compound & symmetry & case & theory & result \\
\hline
Hg2MgZnSe4 & I-4 & - & HSE06 hybrid DFT & formation energy -0.72 eV per atom \\
monoclinic Si2CGe & #6 & neutral V_Si (site 3 of 8), supercell of 32 atoms & r2SCAN meta-GGA & density of states within about 0.4 eV of the Fermi level 0.182 states/eV per atom \\